First-principles data

At the transition-state theory on r2SCAN+rVV10 level, the reaction [C2H3O2]* + HfCp(NMe2)3 → NMe2* + [C2H3O2]Hf(C5H5)(NMe2)2 (HfCp(NMe2)3 = (cyclopentadienyl)tris(dimethylamido)hafnium) at a full inhibitor layer of acetic acid (bound by AcOH + NH2* → C2H3O2* + NH3; 4.3 per nm²) on amorphous Si3N4 with surface densities of 4.3 NH2 and 4.3 NH per nm² (10 Pa gas pressure, 1.16 nm² cell) (remark: not checked against measurements; a higher saddle may lie on the way; its edge-sharing tetrahedra may be unusually reactive; one patch of a glass that a learned potential made; the slab has a lower form; with estimated vibrations) shows a log10 of the prefactor of the reaction from the adsorbed state in s⁻¹ (250 °C) of 11.0 and a log10 of the rate constant of the reaction from the adsorbed state in s⁻¹ (250 °C) of -20.6. According to RPBE//r2SCAN+rVV10, the reaction Co(hfac)* + Hhfac(g) → Co(hfac)2* + H* (on O) at a top Co atom (originally bonded to 5 O) on (100)-oriented CoO with a clean surface (surface area of 1.42 nm² per cell) (remark: not checked against measurements; crowded by its periodic images) has a reaction energy of the ligand's uptake of 0.05 eV. According to B2GP-PLYP-D3(BJ)//ωB97X-D3(BJ), the loss of OH from Ru(OH)4 to give Ru(OH)3 in the gas phase (remark: not checked against measurements) has a bond dissociation energy at 0 K of 2.92 eV. At the binary-encounter-Bethe (BEB) theory on Hartree-Fock orbitals with an ωB97M-V threshold level, gaseous GaF2I (name: difluoroiodogallium) (remark: not checked against measurements) shows an electron-impact ionization rate coefficient (Maxwellian electrons, kT = 2 eV) of 1.9e-16 m³/s, an electron-impact ionization rate coefficient (Maxwellian electrons, kT = 3 eV) of 1.7e-15 m³/s, an electron-impact ionization rate coefficient (Maxwellian electrons, kT = 5 eV) of 1.1e-14 m³/s and an electron-impact ionization rate coefficient (Maxwellian electrons, kT = 10 eV) of 5.8e-14 m³/s.